Calculated properties

Compound	Symmetry	Case	experimental value	Functional	Remark	Result
YSc₁₅Ge₃₂	Cm	dilute Y impurity	-	r2SCAN	-	dopant solution energy -1.83 eV; dopant ΔH_sol at saturation 0.24 eV; solute misfit volume ΔV 8.6 Å^3; dopant–vacancy binding energy 0.06 eV
Be₅Te₃Se₂	I4̄m2	point defect Li_Be	-	the study of a defect (r2SCAN, against HSE06's band edges)	-	defect formation energy E_f (EF at midgap, most favorable chemical potentials) -0.23 eV
Tb2MgPt2	P4/mbm	-	-	r2SCAN	4f moments left out	net magnetic moment μ 0.00 μB/atom
GdLu₃O₆	Ibca	-	-	r2SCAN	-	average volume per atom 14.3 Å3/atom
chalcopyrite AGSe	-	-	formation enthalpy = -239.4 kJ/mol, or -0.6203 eV/atom (298 K, EMF)	r2SCAN	-	enthalpy of formation -0.54 eV atom⁻¹
Ag₂CdSnTe₃S	Cm	point defect Feᵢ	-	the study of a defect (r2SCAN+rVV10, against HSE06's band edges)	-	defect formation energy E_f (EF at midgap, most favorable chemical potentials) 2.05 eV; ΔEf of the interstitial (EF at mid-gap, μ of the pure element) 1.41 eV
trisodium oxybromide antiperovskite	-	-	-	r2SCAN	-	enthalpy of formation -1.57 eV atom⁻¹
Sc₂SiAs	Cmcm	-	-	r2SCAN	-	enthalpy of formation -1.20 eV atom⁻¹
Hf₂ZrGe₂	P4/mbm	(211) facet	-	r2SCAN	-	surface energy σ 1.82 J m-2
Ga₂SnTe	I4̄2d	-	-	HSE06	-	average volume per atom 30.1 Å3/atom
Pr₃Ni₆Ga₂	Im3̄m	-	-	r2SCAN	-	modulus of rigidity 45 GPa; elastic modulus 116 GPa
ScRh₂F₉	P321	-	-	r2SCAN	-	elongation of the equilibrium crystal shape 1.2; flatness of the Wulff polyhedron 1; area-averaged γ of the equilibrium crystal shape (ECS) 0.82 J m-2; 5 nm particle formation energy -2.490 eV atom⁻¹; {0001} Wulff area fraction 0.0 %